Calculated properties

At the r²SCAN+rVV10 with HSE06 band edges level, Sr2AlGeP in P21/m shows a p-type doping limit above the VBM of -0.10 eV and an EC − EF at the n-type dopability limit of -0.67 eV. At the r²SCAN with HSE06 band edges level, Mg2Te2O7 in Cm shows a p-type doping limit above the VBM of 1.39 eV. According to r²SCAN with HSE06 band edges, clinopyroxene CaMgGe2O6 has a p-type doping limit above the VBM of 1.57 eV and an EC − EF at the n-type dopability limit of 0.39 eV. According to r²SCAN with HSE06 band edges, Ca2P2S6 in P21/c (remark: only lower bounds) has a p-type doping limit above the VBM of 0.22 eV and an EC − EF at the n-type dopability limit of 1.59 eV.